First-principles data

With HSE06 hybrid DFT, we obtain for a defect pair of a substitutional C impurity at the O site and a substitutional In impurity at the Hf site in monoclinic hafnia (No. 14) (charge 0, spin 1/2, on the O site with 3 Hf at a mean 2.08 Å, about C1 symmetry, nucleus: O with 3 Hf at 2.13 to 2.18 Å and 1 In at 2.42 Å, 2.87 Å from the atom with the most spin) (remark: the sign means little, as η is near 1) an e²qQ/h for ¹⁷O of -0.54 MHz and a nuclear quadrupole coupling asymmetry η of 0.93.